Simulation summary

Q: What does r2SCAN+rVV10 give for AcAuSn (space group P63mc)?
A: The net magnetic moment μ is 0.00 μB/atom.

Q: What does GGA-PBE give for Na2(OH)I (space group Pnma)?
A: The density is 2.25 g/cm^3, the energy relative to competing phases is 5 meV atom⁻¹ and the cohesive energy of the solid is 3.07 eV atom⁻¹.